Simulation summary

Sc2AlN3 (Immm, No. 71) / SevenNet-l3i5 (machine-learned potential) / volume 10.6 Å³/atom
Sr2InRh3O8 (R3m) / HSE06 / volume 14.0 Å³/atom
NaLiZrSe3 (C2/m, No. 12) / PET-OMAD-S (machine-learned potential) / volume 21.8 Å³/atom
Be2Sn2P3Sb (C2) / r2SCAN / volume 21.7 Å³/atom
Ti3In2Al (P4/mmm, No. 123) / HSE06 / volume 17.9 Å³/atom
eta-Hf3N2, at 4.5 GPa / HSE06 / volume 13.6 Å³/atom
Mg2SCl2 (P-3m1) / r2SCAN+rVV10 / volume 20.1 Å³/atom
SrCa2Zn (P4mm, No. 99) / PET-OMAD-S (machine-learned potential) / volume 34.3 Å³/atom
Cs8AsPI2 (C2/m, No. 12) / LDA / volume 51.7 Å³/atom
MgZn5Te6 (P3m1, No. 156) / PET-OMat-S (machine-learned potential) / volume 30.4 Å³/atom
BeZn5O6 (P31m, No. 157) / r2SCAN / volume 10.8 Å³/atom
Ca2SnGeSe4 (P2/m) / SevenNet-l3i5 (machine-learned potential) / volume 26.7 Å³/atom
Ta2PdSi2 (Immm, No. 71) / PET-OMat-S (machine-learned potential) / volume 15.4 Å³/atom
SrNiAuZn2 (Cmcm) / r2SCAN / volume 19.3 Å³/atom
MgLu2N (P6_3/mmc, No. 194) / PBEsol / volume 19.6 Å³/atom
InAl5P4As2 (P3m1, No. 156) / LDA / volume 21.5 Å³/atom
MnCo2Al (Fm-3m, No. 225) / vdW-DF-C09 / volume 11.3 Å³/atom
Ba4SSe3 (P4/mmm) / BLYP / volume 38.2 Å³/atom
LiHfIrSi (F-43m, No. 216) / PET-MAD-S 1.6+D3(BJ) (machine-learned potential) / volume 14.4 Å³/atom
CuPdAs (P4/nmm, No. 129) / r2SCAN+SOC / volume 14.9 Å³/atom
Ba2Cd2Au4ZnHg (C222, No. 21) / r2SCAN / volume 25.2 Å³/atom
Cu3MoAs2 (P-4m2) / PET-OMat-S (machine-learned potential) / volume 15.0 Å³/atom
ZrSnO4 (P2_1/c, No. 14) / PET-OMat-S (machine-learned potential) / volume 12.9 Å³/atom
CdZnTe2 (R3m, No. 160) / LDA / volume 30.7 Å³/atom